First-principles data

Formula  Symmetry  System  Method  Remark  Result
PdTeSe  P3m1  (11-20) facet, 3.9 Å film  r²SCAN  -  surface energy σ 0.39 J m-2
WC-type VN  P-6m2  (11-20) facet, 8.2 Å film  GGA-PBE  -  surface energy σ 3.22 J m-2
Li3Cl2I  I4/mmm  (100) facet, 5.8 Å film  LDA  doubtful: the cell's symmetry or starting geometry may have kept it from a lower structure  valence band maximum below the vacuum level 4.77 eV
RuCoAl2  Fm-3m  copper atom occupying a ruthenium lattice site, 1 in 8  WC  doubtful: it includes the strain energy of another functional's geometry  substitutional energy 0.53 eV
beta-Ge3N4  P6_3/m  (0001) facet, 6.2 Å film  GGA-PBE  -  theoretical bandgap 1.01 eV
MnP2SnS6  C2  -  rev-vdW-DF2  -  theoretical bandgap 0.89 eV
Cu2WP2Cl2  Fmm2  -  PBE+D3(BJ)  -  lowest Γ-point phonon frequency excluding acoustic modes (imaginary reported as negative) 53.23 cm^-1
Pb  -  (0001) film, about 12 Å thick, with Ge for the outermost Pb  MS2  -  average DOS within approximately ±0.2 eV of the Fermi level 0.463 states/eV per atom